Simulation summary

1. Ni2AgIn2 (P3m1), (11-20) surface, 6.4 Å film: PET-OMat-S (machine-learned potential) surface energy 0.9 J/m²
2. Tl2HSBr (P2_1/m), (100) surface, 12.0 Å film: DFT-r2SCAN ionization potential 5.2 eV
3. CdSnAsSb (I2_12_12_1), neutral Sb_i center, 32-atom cell: DFT-HSE06 calculated gap between filled and empty levels 0.000 eV
4. CrV2MoN4 (P3m1), (11-20) surface, 6.8 Å film: DFT-HSE06 calculated band gap 0.0 eV
5. Li2MnSnSe4 (I-4), neutral Se_i center, 32-atom cell: DFT-PBEsol net spin moment of the cell 0.000 μB, largest spin moment on one atom 4.147 μB
6. Mg2Si (P4/nmm), (100) surface, 8.3 Å film: DFT-r2SCAN mean distance to the nearest neighbour 2.623 Å, distance between the film's outermost nuclei 6.502 Å, shortest distance between two atoms 2.560 Å
7. Zr2N2Te (P6_3/mmc): DFT-PBEsol density of states within about 0.4 eV of the Fermi level 0.118 states/eV per atom
8. Cs2TaBr6 (P-3m1): PET-OMat-S (machine-learned potential) bulk modulus 6 GPa
9. Hf4SnGe (P4/mcc): DFT-r2SCAN volume 21 Å³ per atom
10. Tl2CrFI3 (Immm): DFT-HSE06 (remark: doubtful) calculated band gap 1.3 eV
11. RhCo (I4_1/amd), (001) surface, 12.9 Å film: DFT-PBEsol net moment 1.0 μB per atom
12. LiZnCl3 (Cmc2_1): HSE06+D3(BJ) calculated band gap 5.9 eV
13. HfZr2Ru3 (P4/mmm), Y_Hf center, 1 in 4: DFT-r2SCAN lattice constant a 3.263 Å, lattice constant c 9.785 Å, mean distance from the doped site to its 8 nearest neighbours 2.867 Å, change in volume per atom 1.283 %
14. AgP3O8 (C2/m): DFT-r2SCAN volume 12 Å³ per atom
15. Mg2CdHgTe4 (I-4), As_Te center, 1 in 16: DFT-r2SCAN substitution energy 1.8 eV
16. PtTeCl2 (P21/m), Sb substituting for Pt, 1 in 8: vdW-DF-cx (remark: doubtful: it includes the strain energy of another functional's geometry) substitution energy 0.3 eV